Calculations on a Pt-for-Al substitution (PtAl) in w-AlN (charge -1, spin 1, about Cs symmetry, nucleus: N with 3 Al at 1.82 to 1.85 Å and 1 Pt at 2.17 Å, 2.17 Å from the atom with the most spin, mean of 2 alike) with DD-PBE0 on HSE06 geometries yield an isotropic hyperfine parameter A_iso of ¹⁴N of 8.73 MHz, a dipolar hyperfine coupling T of ¹⁴N (A∥ = A_iso + 2T) of 3.82 MHz, a CQ(¹⁴N) of 2.10 MHz and a site spin magnetisation (Voronoi-cell integration) of 0.171 electrons.